Calculated properties

When the (110) surface plane of Mg-Zr-Ir-In compound MgZrIrIn in F-43m (t_film = 6.9 Å) is calculated with DFT-LDA, the work function is 3.67 eV.
We ran PET-OMat-S+D3(BJ) (machine-learned potential) on a substitutional Sb impurity at the Zn site (site 1 of 5) in MgZn5SSe5 in Cm (1 in every 15 substituted) and found that its substitution energy is 2.67 eV.
We ran r2SCAN meta-GGA on GaAl7Sb4As4 in Pmm2 and found that its orientationally averaged effective hole mass (harmonic average) is 0.204 m₀ and its mixing energy relative to GaAl7As8 and GaAl7Sb8 in the Pmm2 structure is 39.49 meV/atom.
We ran r2SCAN+rVV10 on Ag substituting for Ti in TiNb3C2As2 in P3m1 (1 in 4) and found that its density of states within about 0.4 eV of the Fermi energy is 0.311 states/eV per atom.
When the (110) surface plane of GaAsO4 (gallium(III) arsenate) in C222_1 (t_film = 15.0 Å) is calculated with r2SCAN meta-GGA, the nearest-neighbor distance averaged over all atoms is 1.713 Å, the film thickness measured between the outermost atomic centers is 12.85 Å and the shortest interatomic distance d_min is 1.660 Å.
When a film, in (10-10) orientation, of Ca-Y-Ga compound Ca2YGa6 (thickness ≈ 13 Å, indexed as {11-20} in the underlying hexagonal cell, Cd substituted for the outermost Ca) is calculated with HSE06 hybrid DFT, the calculated energy gap is 0.00 eV.
We ran r2SCAN meta-GGA on the (110) surface plane of CsInBr3 (cesium indium bromide) in Fm-3m (t_film = 8.0 Å) and found that its conduction band minimum below the vacuum level is 3.81 eV.
We ran r2SCAN meta-GGA on the (100) surface of Pt4CuGa in C2/m (11.0 Å film) and found that its work function is 5.58 eV.
We ran SOGGA on the (11-20) surface of Ba2NiCu in R3m (4.3 Å film) and found that its density of states within about 0.2 eV of the Fermi energy is 0.970 states/eV per atom.
We ran DFT (PBEsol) on TiRh2Si (titanium rhodium silicide) in I4/mmm and found that its enthalpy of formation is -0.94 eV per atom.
We ran r2SCAN meta-GGA on the (101) surface of Pt4Cu in I4/m (9.8 Å film) and found that its surface formation energy is 2.23 J/m^2.
We ran r2SCAN meta-GGA on Cr2SbTe6 in P-31m (remark: not the ground state; without LO-TO splitting) and found that its maximum zone-center phonon frequency (no LO-TO splitting) is 230 cm^-1.
We ran r2SCAN meta-GGA on a substitutional Cd impurity at the Mg site in MgLa2N2 (magnesium lanthanum nitride) in I4/mmm (1 in every 5 substituted) and found that its cell length a is 3.749 Å, its unit-cell parameter c is 13.90 Å, its ⟨dNN⟩ (dopant site, 2-fold coordination) is 2.502 Å and its ΔV/V (per-atom volumes) is 0.169 %.
We ran DFT (PBEsol) on the Sr-Ir-Pd-Ga compound SrIrPdGa2 in P4/nmm and found that its lowest q = 0 optical phonon frequency ν_opt (minus sign if imaginary) is 53.59 cm^-1.
We ran HSE06 hybrid DFT on a substitutional Sc impurity at the Ag site in Pt-Ag compound PtAg3 in Pm-3m (1 in every 24 substituted) and found that its density of states within about 0.4 eV of the Fermi energy is 0.213 states/eV per atom.
We ran r2SCAN meta-GGA on a substitutional Y impurity at the Ru site in layered perovskite SRO214 in I4/mmm (1 in every 5 substituted) and found that its cell length a is 3.920 Å, its unit-cell parameter c is 12.84 Å, its ⟨dNN⟩ (dopant site, 6-fold coordination) is 2.156 Å and its ΔV/V (per-atom volumes) is 3.985 %.
When a film, in (010) orientation, of Hf3Pt2PdZnIn2 (~13 Å thick ({10-10} of the parent hexagonal lattice)) is calculated with HSE06 hybrid DFT, the calculated energy gap is 0.00 eV.
We ran HISS on the (10-11) surface plane of Zr-Mn compound Zr6Mn7 in R-3m (t_film = 4.2 Å) and found that its density of states within about 0.2 eV of the Fermi energy is 0.659 states/eV per atom.
When a neutral S-on-P antisite in TlPS3 in Immm (40 atoms per supercell) is calculated with HSE06 hybrid DFT, the mean radial shift ⟨Δr⟩ of the defect's first neighbours (negative if inward) is 0.102 Å and the largest atomic shift in the host crystal is 0.409 Å.
When the (100) surface plane of La5NiTe2 (lanthanum nickel telluride) in Pbam (t_film = 8.1 Å) is calculated with r2SCAN meta-GGA, the nearest-neighbor distance averaged over all atoms is 2.963 Å, the film thickness measured between the outermost atomic centers is 7.131 Å and the shortest interatomic distance d_min is 2.669 Å.
We ran r2SCAN meta-GGA on the (11-20) surface of Zn4SSe3 in P3m1 (5.9 Å film) and found that its E_vac − E_VBM is 6.24 eV.
When a neutral native Ir interstitial in Sr3NiIrO6 (strontium nickel iridium oxide) in R-3c (44 atoms per supercell) is calculated with DFT-LDA, the total spin magnetic moment of the cell is 10.99 μB and the maximum site-projected spin moment is 1.480 μB.
We ran SevenNet-0 (machine-learned potential) on the Yb-Pd compound YbPd5 in P6/mmm and found that its elastic tensor component C44 is 36.96 GPa, its maximum zone-centre phonon frequency ω_max of the modelled cell is 269.7 cm^-1, its isotropic Poisson ratio (VRH) is 0.346, its longitudinal sound velocity vl (polycrystalline) is 4.092 km s⁻¹, its transverse elastic wave velocity in the polycrystal is 1.983 km s⁻¹ and its θD^el is 252.1 K.
When a neutral I interstitial in CsGeO6I in P312 (27-atom cell) is calculated with r2SCAN meta-GGA, the calculated largest spacing between adjacent energy levels near the Fermi level is 1.843 eV and the calculated occupied-unoccupied gap is 0.000 eV.
We ran DFT (PBEsol) on a substitutional Li impurity at the Ni site in Ni-Cu-Al compound NiCu2Al2 in R-3m (1 in every 7 substituted) and found that its density of states within about 0.4 eV of the Fermi energy is 0.529 states/eV per atom.
We ran DFT (PBEsol) on the Fe-Ir compound Fe2Ir in C2/m (remark: doubtful: it relaxed to a cell whose proportions differ from the given one's by over 8%) and found that its longitudinal sound velocity vl (polycrystalline) is 4.933 km s⁻¹, its transverse elastic wave velocity in the polycrystal is 2.866 km s⁻¹ and its θD^el is 413.4 K.
We ran rev-vdW-DF2 on Ge6TeSeS4 in Cm and found that its electron effective mass is 0.25 m₀.
We ran r2SCAN meta-GGA on Nb2VWC3 (niobium vanadium tungsten carbide) in R3m and found that its density of states within about 0.2 eV of the Fermi energy is 0.312 states/eV per atom.
When a neutral Au-on-I antisite (site 1 of 2) in RbAuI4O12 in C2 (36 atoms per supercell) is calculated with DFT (PBEsol), the calculated occupied-unoccupied gap is 0.485 eV.
We ran HSE06 hybrid DFT on a substitutional Sb impurity at the Bi site in MnBiNbO5 (manganese bismuth niobium oxide) in P1 (1 in every 4 substituted) and found that its cell length a is 5.439 Å, its lattice parameter b is 7.122 Å, its unit-cell parameter c is 7.268 Å, its ⟨dNN⟩ (dopant site, 5-fold coordination) is 2.190 Å and its ΔV/V (per-atom volumes) is -0.668 %.
We ran MS-PBEl on substitutional Sb in bcc columbium (1 in every 54 substituted) (remark: doubtful: it includes the strain energy of another functional's geometry) and found that its substitution energy is -1.05 eV.
When Cu substituting for Ag in YAgIn5 in P4/mmm (1 in 4) is calculated with vdW-DF, the density of states within about 0.4 eV of the Fermi energy is 0.423 states/eV per atom.